First-principles data

- OH-terminated amorphous SiO₂ (4.1 OH nm⁻²), reaction C11H19O2* + H2O → Hthd + OH* at a full inhibitor layer of 2,2,6,6-tetramethyl-3,5-heptanedione (enol) (bound by Hthd + OH* → C11H19O2* + H2O; 1.4 per nm²), in-plane cell area 1.45 nm², pressure of the gas 10 Pa: transition-state theory on r2SCAN+rVV10 (remark: this method missed its lab check on layers' densities and losses; one patch of a glass that a learned potential made; the reference surface relaxed to a lower form; the slab has a lower form) log10 of the rate constant of desorption of the gaseous product in s⁻¹ (250 °C) 12.5, log10 of the reaction probability per collision (250 °C) -11.3
- amorphous TiO2 with 4.1 OH per nm², reaction O-H* + HfCl4 → O-HfCl3* + HCl at a full inhibitor layer of acetylacetone (enol) (bound by Hacac + OH* → C5H7O2* + H2O; 2.0 per nm²), 1.46 nm² cell, gas at 10 Pa: transition-state theory on r2SCAN+rVV10 (remark: not checked against measurements; one patch of a glass that a learned potential made; with estimated vibrations) log10 of the rate constant of desorption of the gaseous product in s⁻¹ (250 °C) 11.7, log10 of the reaction probability per collision (250 °C) 0.0